Calculated properties

HSE06@PBE gives the (110) surface of CsRbPtCl6 (F-43m) (11.0 Å film) a calculated energy band gap of 3.32 eV.
DFT-LDA gives the (110) face of tetragonal WCrN2 (I4mm) (5.9 Å film) (remark: doubtful) a calculated energy band gap of 0.00 eV.
DFT (PBE) predicts that v(N)⁰ in a sheet of BN (under +1.6% of biaxial strain in its plane, 32-atom cell, N-rich) (remark: doubtful: it includes the strain energy of another functional's geometry) has an E_form of 8.06 eV.
DFT (PBEsol) gives In(Ag) in rhombohedral AgLi5AlSn (R3m) (1 in 4) a density of states N(E) averaged over approximately E_F ± 0.4 eV of 0.303 states/eV per atom.
r2SCAN+D3(BJ) gives trigonal ordered In0.25Ga0.75S (P3m1) a lattice parameter a of 3.644 Å and a lattice constant c of 15.81 Å.
BLYP+D3 gives v(Te)⁰ (next to 4 Hg) in tetragonal HgCdSTe (P-4m2) (32-atom cell, from the pure elements) (remark: doubtful: it includes the strain energy of another functional's geometry) an E_form of 1.84 eV.
DFT (PBEsol) gives Sn(Sb) in cubic AgSbO3 (Fd-3m) (1 in 8) a substitution energy of 0.72 eV.
r2SCAN meta-GGA predicts that the (10-10) face of trigonal Cu2GaAlO4 (P-3m1) (5.0 Å film) (remark: doubtful: it includes the strain energy of another functional's geometry) has a surface formation energy of 0.97 J/m^2.